DFT results

2H ε-gallium selenide / an optimally tuned hybrid (PBE-based) / short-range HFX fraction α_SR (tuned) 31.2 % / Wannier spread Ω of the orbital used for tuning 2.69 Å²
BaAg2GeS4 [I-42m] / an optimally tuned hybrid (PBE-based) / short-range HFX fraction α_SR (tuned) 28.2 % / Wannier spread Ω of the orbital used for tuning 2.38 Å²